Compound	System	Method	Remark	Result
N substituting for O at the 180° domain wall on (100) in tetragonal PbTiO3	film lattice parameters a and b pinned to SrTiO3, defect charge -1, on site (0.5, 0.5, 0) of the non-polar prototype cell, one defect in every 65 Å² of wall plane, wall held planar throughout its motion	r²SCAN on r²SCAN+rVV10 geometries	not checked against measurements; uncorrected for its images' field, which can attract the wall	domain-wall step barrier through the defect, easier direction 0.244 eV; activation energy of the single wall step that crosses the defect, taken in the harder direction 0.244 eV; overall activation energy for the domain wall to cross the defect, easier direction 0.482 eV; overall energy barrier for the domain wall to pass the defect, harder direction 0.483 eV
o-Hf0.5Zr0.5O2 (Pca2₁, polar) with 3.12% of O sites vacant and uncompensated	zero stress, one Hf16Zr16O62 special quasirandom structure (SQS)	r²SCAN+rVV10	-	mean Bader charge on Hf atoms 2.71 e; mean Bader charge on Zr atoms 2.55 e; mean Bader charge on O atoms -1.36 e